Calculated properties

* Y2RuFe3 [P63/mmc], zirconium-for-yttrium substitution, 1 in 12: r²SCAN DOS within ~0.4 eV of EF 0.749 states/eV per atom, spin polarization near the Fermi level -39.02 %, net magnetic moment of the simulation cell (spin only) 38.18 μB, highest spin moment of any atom 2.533 μB
* RbKZn2P2 [P-3m1]: GGA-PBEsol frequency of the lowest Γ-point optical mode (negative values denote imaginary frequencies) 56.61 cm-1
* FeAsTe [P21/c], (110) surface, 8.2 Å film: GGA-PBEsol highest spin moment of any atom 1.288 μB
* KCuH2 [I-42d], neutral missing hydrogen atom, 32-atom cell, from the pure elements: AM05 (remark: doubtful: it includes the strain energy of another functional's geometry) defect formation enthalpy ΔHf 1.54 eV
* Cs3RhF6 [R-3], barium-for-cesium substitution (site 1 of 2), 1 in 9: r²SCAN net magnetic moment of the simulation cell (spin only) 1 μB, highest spin moment of any atom 0.436 μB
* CsAgPbF6 [P312]: HSE (remark: doubtful) calculated widest band gap in the vicinity of the Fermi level 3.481 eV
* Pb2CdSeTe2 [Imm2]: r2SCAN+SOC (remark: doubtful: it includes the strain energy of another functional's geometry) heat of formation -0.44 eV atom⁻¹
* Hf3AlCN [P-3m1]: r²SCAN cell length a 3.235 Å, c lattice constant 19.52 Å
* KRhTe2 [P-3m1], (10-10) surface, 14.1 Å film: GGA-PBEsol electron affinity 3.73 eV
* Sr4CaBi2O2 [P4/mmm]: r²SCAN elastic stiffness constant C33 93.46 GPa, elastic stiffness constant C44 29.45 GPa, enthalpy of mixing ΔH_mix from the P4/mmm end members Sr5Bi2O2 and Ca5Bi2O2 -13.85 meV atom⁻¹, ν (Hill average) 0.245, isotropic aggregate VP 3.943 km/s, transverse acoustic velocity vT in polycrystalline form 2.292 km/s
* InGa3Se4 [Pmm2], neutral missing indium atom, 32-atom cell, from the pure elements: TM (remark: doubtful: it includes the strain energy of another functional's geometry) defect formation enthalpy ΔHf 2.14 eV
* IrNiSi4 [R-3m]: rev-vdW-DF2 DOS within ~0.4 eV of EF 0.256 states/eV per atom
* Ba3WO6 [C2/m]: MS-PBEl calculated Eg^dir 3.357 eV
* RbBeCl3 [Cmc21], (010) surface, 13.7 Å film: r²SCAN surface formation energy 0.11 J/m2
* In2Ga2N3As [R3m]: r²SCAN mean atomic volume 16.1 Å³/atom
* K3H2F [Immm]: HISS calculated widest band gap in the vicinity of the Fermi level 5.364 eV, calculated energy gap between occupied and unoccupied states 5.364 eV